Simulation summary

At the DFT-HSE06 level, Ni<sub>i</sub> in wurtzite GaN [P6<sub>3</sub>mc, No. 186] (charge +1, spin 1/2, about Cs symmetry, nucleus: Ga with 4 N at 1.93 to 1.95 Å, 3.84 Å from the atom with the most spin) (remark: the isotropic part lacks core polarization) shows an isotropic hf interaction constant a of ⁶⁹Ga of -13.0 MHz and an axial hyperfine coupling constant b of ⁶⁹Ga (with A∥ = a + 2b) of -0.46 MHz.
At the DD-PBE0 on HSE06 geometries level, a vacancy of In in InGaZnO4 [P2/m] (Ga and Zn ordered in rows, charge -2, spin 1/2, on the In site with 6 O at a mean 2.19 Å, about Cs symmetry, nucleus: Ga with 5 O at 1.86 to 2.21 Å, 4.62 Å from the atom with the most spin, mean of 2 alike) (remark: the isotropic part lacks core polarization) shows an isotropic hf interaction constant a of ⁶⁹Ga of -2.70 MHz and an axial hyperfine coupling constant b of ⁶⁹Ga (with A∥ = a + 2b) of 0.25 MHz.
At the DD-PBE0 on HSE06 geometries level, the V<sub>Ga</sub>–F<sub>O</sub> complex in monoclinic Ga<sub>2</sub>O<sub>3</sub> (charge 0, spin 1, on the Ga site with 4 O at a mean 1.84 Å and the O site with 3 Ga at a mean 1.91 Å, about C1 symmetry, nucleus: Ga with 6 O at 1.92 to 2.10 Å, 1.98 Å from the atom with the most spin, mean of 2 alike) (remark: the isotropic part lacks core polarization) shows an isotropic hf interaction constant a of ⁶⁹Ga of -41.5 MHz and an axial hyperfine coupling constant b of ⁶⁹Ga (with A∥ = a + 2b) of -0.39 MHz.